DFT results

Task: estimate the DFT (r2SCAN) result for the carbon–chlorine complex (C_Si–Cl_C) in 4H-CSi (P63mc, #186) (on the hexagonal site of C and the quasi-cubic site of Si, magnetic moment 1 μB at charge +2 and 0 μB at charge +1, metastable configuration at charge +2) (remark: such energies were too low in their lab check).
Answer: photon energy of vertical emission on electron capture at charge +2, if radiative 0.63 eV, vertical optical ionization energy, electron to the conduction band, initial charge state +1 1.65 eV, vertical PL energy, valence band hole captured by the defect at q = +1 0.96 eV and vertical excitation energy from the VBM to the defect level, initial charge state +2 1.98 eV

Q: What does DFT (r2SCAN) give for an O atom (bonded to 1 In, 1 Ga and 2 Zn; 3.05 Å from the defect) at an O vacancy holding one H (charge -1; as H on metal; the missing O was bonded to 2 In, 1 Ga and 1 Zn; nearest metals In at 2.0 Å, In at 2.2 Å, Zn at 2.5 Å, Ga at 3.0 Å and Zn at 3.1 Å) in amorphous InGaZnO_x (In/Ga/Zn molar ratio 2/1/3) (remark: such values missed their lab check; a learned potential made the glass; metals trap two of the electrons, and in HSE06 such forms are almost never as stable as charge +1)?
A: The ¹⁷O quadrupolar coupling constant C_Q is 1.68 MHz and the asymmetry ηQ of the quadrupole coupling tensor is 0.84.

Task: estimate the DFT (r2SCAN) result for a Ga atom (bonded to 4 O; 3.63 Å from the defect) at an O vacancy (charge 0; the missing O was bonded to 2 Ga; nearest metals Ga at 1.6 Å, Ga at 1.7 Å, Ga at 2.6 Å, In at 3.3 Å and In at 3.5 Å) in amorphous InGaO_x (In/Ga = 1/2) (remark: such values missed their lab check; a learned potential made the glass).
Answer: nuclear quadrupole coupling constant C_Q of ⁷¹Ga 20.6 MHz and asymmetry ηQ of the quadrupole coupling tensor 0.43

Q: What does DFT (r2SCAN) give for interfacial La at coincident Mo(001)/TiN(001) (most compressed Mo site, solute density 1/0.79 nm⁻², coincidence cell 8:9, twist 45°, ε(TiN) = -0.7%, -0.7%) (remark: not checked against measurements; an idealized interface, with no sites tried inside the TiN)?
A: The E_seg relative to a substitutional site in bulk Mo (negative if bound) is -1.10 eV.

Task: estimate the rev-vdW-DF2 on r2SCAN+rVV10 geometries result for lone calcium atom on a free-standing one-layer 1T-SnS2 membrane with two S vacancies, one in each face and as near each other as possible (remark: not checked against measurements; may not be converged).
Answer: through-plane migration barrier across the sheet from the landing site 2.17 eV

Q: What does RPBE on r2SCAN geometries give for an Au atom occupying an Ru site in amorphous Ru80P20 (average over sites) (remark: not checked against measurements; a learned potential made the glass)?
A: The E_sub (vs. bulk Au and bulk Ru) is 0.83 eV.

Task: estimate the PBEsol on rescaled r2SCAN geometries result for F trapped at a vacancy of Zr in ZrSi2 (Cmcm) (F next to 1 Si, host Si displaced off the lattice sites, including the vacancy's formation, F taken from HF with release of H2, removed Zr referred to the pure element) (remark: not checked against measurements).
Answer: solution energy without ZPE correction 4.46 eV and ZPE-corrected solution energy (ZPE from r2SCAN) 4.41 eV

Task: estimate the DFT (r2SCAN) result for a substitutional phosphorus impurity at the oxygen site (P_O) in monoclinic Ga2O3 (O site surrounded by 3 Ga atoms averaging 1.87 Å away, m_tot(q = +2) = 1 μB, m_tot(q = +1) = 0 μB, q = +2 not in its ground-state configuration) (remark: one charge is never the lowest (negative U); such values missed their lab check).
Answer: effective phonon frequency ħΩ for charge state +2 in the +2/+1 configuration coordinate diagram 30 meV, Franck–Condon relaxation energy in charge state +1 after a vertical transition from charge state +2 1.01 eV, SHR in charge state +1, from the geometry of charge state +2 25, effective phonon frequency ħΩ for charge state +1 in the +2/+1 configuration coordinate diagram 34 meV and PL band width W(0 K) for electron capture by the +2 state 0.53 eV

Task: estimate the rev-vdW-DF2 result for Rh(cyclo[CCH2CH2CHCHCH2CH2CH])(ads) on rhodium (100).
Answer: minimum Rh-Rh bond length between adsorbate and surface 2.52 Å, shortest C–Rh bond length between adsorbate and surface 2.05 Å, shortest H–Rh bond length between adsorbate and surface 1.83 Å, r_max(Rh–C), adsorbate-internal bonds 2.19 Å, maximum C-C bond length within the adsorbate 1.56 Å and C–H bond distance in the adsorbate 1.20 Å

Q: What does rev-vdW-DF2 give for the reaction Ru(cymene)(tmm)* → Ru(CH2C(CH)CH2)(cymene)* + H* on Ru(0001) precovered with 7.5 NH per nm² (1.59 nm² cell, cymene: p-cymene, tmm: trimethylenemethane) (remark: this method missed its lab check on clean surfaces' barriers; the layer has a lower arrangement that the search missed; any barrier to entering the layer is left out)?
A: The saddle-point energy with respect to the gaseous reactant is -0.10 eV.

Task: estimate the HSE06-D3(BJ)//r2SCAN+rVV10 result for the reaction NH3 → NH2* + H* (dissociative adsorption) on bare TiO2 anatase (101) (slab area 1.16 nm² per cell) (remark: r2SCAN+rVV10 missed its lab check on barriers).
Answer: activation energy from the adsorbed state 1.34 eV, TS energy relative to isolated reactants 0.08 eV and barrier ΔE‡ to the back reaction 0.07 eV

Q: What does r2SCAN+rVV10//rev-vdW-DF2 give for the reaction SiHCl3* → SiHCl2* + Cl* on Ni-terminated δ-Ni2Si(100) (axes b < a < c) precovered with 2.9 PF3 per nm² (1.05 nm² cell) (remark: the same calculation in rev-vdW-DF2 missed its lab check on clean surfaces' barriers; the layer rearranges into a higher form than its reference, and a lower one may exist)?
A: The Ea,rev (from separately adsorbed products) is 1.38 eV, the saddle-point energy with respect to the gaseous reactant is -0.87 eV and the ETS(covered) − ETS(clean), both relative to the gas phase is 0.66 eV.

Q: What does HSE06 on r2SCAN geometries give for an In atom (bonded to 5 O; 2.63 Å from the defect) at an O vacancy with one H 3.6 Å away (charge -1; as H on metal; the missing O was bonded to 3 In and 1 Ga; the metals nearest to the vacant site are Ga at 1.3 Å, In at 1.7 Å, In at 2.6 Å, In at 2.6 Å and In at 3.7 Å) in amorphous InGaO_x (In/Ga = 3/1) (remark: such values missed their lab check, which had only other elements; a learned potential made the glass; metals trap two of the electrons, and in HSE06 such forms are almost never as stable as charge +1)?
A: The nuclear quadrupole interaction constant C_Q(¹¹⁵In) is -202 MHz.

Task: estimate the DD-r2SCAN result for the calcium–fluorine complex (Ca_La–F_O) in rhombohedral AlLaO3 (most stable configuration of each charge state) (remark: not checked against measurements).
Answer: transition level ε(+/0) measured from the VBM 0.54 eV

Q: What does DFT (r2SCAN) give for a Ga atom (bonded to 4 O; 3.51 Å from the defect) at an O vacancy (charge +2; the missing O was bonded to 2 Ga and 1 Zn; nearest metals Ga at 1.8 Å, Zn at 2.3 Å, Ga at 2.4 Å, Ga at 3.1 Å and Ga at 3.1 Å) in amorphous Ga-Zn oxide (Ga:Zn = 2:1) (remark: not checked against measurements; a learned potential made the glass; without the cell's charged background, about 0.2 eV higher per unit of positive charge; with the core hole its sign may differ)?
A: The initial-state contribution to the Ga 1s binding energy shift from the average over Ga atoms in the defect-free film is 0.27 eV and the Ga 1s BE shift (initial state only, same atom, defective minus pristine) is -0.05 eV.

Task: estimate the DFT (r2SCAN) result for La at the Σ5 (310)[001] symmetric tilt grain boundary in bcc Mo (most stable site, one solute atom per 0.78 nm²).
Answer: minimum La-Mo distance from the solute 2.72 Å, Bader charge of the lanthanum solute 0.70 e and Voronoi polyhedral volume of the La solute atom 19.6 Å3

Task: estimate the r2SCAN ΔSCF on r2SCAN+rVV10 geometries result for a Co atom (bonded to 5 C and Co; one of 2 alike) of intact adsorbed dicobalt hexacarbonyl tert-butylacetylene on fluorinated (-111) facet of m-HfO2 (θ_F = 18.3 nm⁻²) (0.76 nm⁻² coverage) (remark: not checked against measurements; the surface is metastable, as it has a lower form; a bond of the surface opens; less sure for a transition metal in a compound).
Answer: initial-state part of the Co 2p3/2 shift (relative to Co bonded to 5 C and Co in gaseous CCTBA) 0.80 eV

Task: estimate the ωB97M-V/C-PCM//B3LYP-D4 result for the breaking by HF2⁻ in the presence of NH4⁺, in water, of the Si-Si bond of an edge Si(OH)2-Si on a ten-atom silicon cage capped with H (a (100)-face cluster model of silicon) (associative mechanism, 3 additional explicit waters, preformed etchant complex at 1 mol/L) (remark: this method missed its lab check).
Answer: maximum Gibbs energy rise from the reactants or any minimum to a later transition state at 25 °C 57.8 kJ/mol and decadic logarithm of the Eyring–Polanyi rate per bond in s⁻¹ at 25 °C with the pre-formed etchant complex at 1 mol dm⁻³ 2.7

Q: What does optB88-vdW//rev-vdW-DF2 give for the reaction Al(Me-amd)(C2H5)2* → Al(Me-amd)(C2H5)* + C2H5* on Al/Cu-terminated θ-CuAl2(101) (Me-amd: N,N'-dimethylacetamidinate) (remark: this method puts whole depositions too far uphill)?
A: The reaction energy E_rxn, non-interacting separate adsorbates is -0.16 eV.

Task: estimate the rev-vdW-DF2 result for the band of the O-H stretch of OH bonded to Si (3 modes per cell) at the reacting site after the step O-H* + SiMe3(NMe2) → O-SiMe3* + HNMe2 on Si(111), with one OH on each top Si atom (1.2 nm² cell) (remark: not checked against measurements; an idealized termination; the product may have lower forms).
Answer: infrared band strength per cell for out-of-plane polarisation 32 km/mol

Task: estimate the hybrid DFT (HSE06) result for interstitial C near the interface of SiO2 on 4H-SiC(1-100) (1.0 Å into the amorphous SiO2 from interface 1, bonded to 1 C + 1 O at charge +2, bonded to 1 O at charge -2) (remark: one site in one model; shallow levels aren't counted; includes a wider rearrangement of the stack; its rebonding leaves an atom further out short of a bond).
Answer: equilibrium charge state for EF = E_VBM of 4H-SiC 1 e and equilibrium defect charge with EF aligned to the bottom of the conduction band of 4H-SiC -1 e

Task: estimate the DFT (r2SCAN) result for tungsten diffusing interstitially in rutile GeO2 (path: the lowest for long-range travel along one line, charge +3) (remark: a rival form or path lies close; not checked against measurements).
Answer: activation volume for migration (positive when the barrier increases with pressure) -2.4 Å3

Task: estimate the DFT (PBEsol) result for the band of the bend of OH bonded to Ru and Si (mixed with the Si-O stretch of O bonded to Ru and Si; one mode per cell) at the reacting site after the step O-Ru(EtCp)* + N2H4 → O-Ru(NHNH2)* + EtCpH (earlier: Ru(EtCp)(dmpd) binds at O-H and loses dmpd as Hdmpd; dmpd = 2,4-dimethylpentadienyl) on α-cristobalite SiO2(101) with 4.9 single silanols per nm² (1.6 nm² cell) (remark: not checked against measurements; the product may have lower forms).
Answer: infrared band strength per cell for out-of-plane polarisation 46 km/mol

Task: estimate the DFT (r2SCAN) result for a Zn atom (bonded to 5 O at 1.94 to 2.19 Å) in amorphous GaZnO_x (Ga/Zn = 1/2) (quenched structure 3, no defects) (remark: such values missed their lab check; a learned potential made the glass).
Answer: ⁶⁷Zn quadrupole coupling constant (C_Q) 25.1 MHz and asymmetry ηQ of the quadrupole coupling tensor 0.85